Simulation summary

We ran HSE12 on Mg3TaN3 (No. 63) ((100)-plane biaxial strain: +2%) and found that its theoretical energy band gap is 0.3 eV.

We ran DFT-HSE06 on K2TlVSe4 (No. 121) and found that its theoretical energy band gap is 2.2 eV.

When lanthanum(III) oxide (No. 62) is calculated with LDA (VWN), the theoretical energy band gap is 2.4 eV. Experiment gives La2O3 (P-3m1) a band gap of 5.7 eV.

We ran HSE06+D3(BJ) on 1T-hafnium disulphide (No. 164) ((0001)-plane biaxial strain: +1.5%) and found that its theoretical energy band gap is 1.9 eV. As measured, unstrained HfS2 (P-3m1) has a band gap of 1.96 eV.

We ran DFT-HSE06 on clinosafflorite (cobalt diarsenide) (+0.5% uniaxial strain parallel to [010]) and found that its theoretical energy band gap is 0.3 eV. When unstrained CoAs2 (P21/c) is measured, the band gap is 0.35 eV (thermal gap, approximate).

When Fe2Pd4CuPt (No. 65) is calculated with DFT-r2SCAN, the theoretical energy band gap is 0.0 eV.

We ran r2SCAN+D3(BJ) on AsSb3Se2Te4 (No. 160) and found that its theoretical energy band gap is 0.3 eV.

When Mg3Au3Ge (No. 166) is calculated with optB86b-vdW, the theoretical energy band gap is 0.0 eV.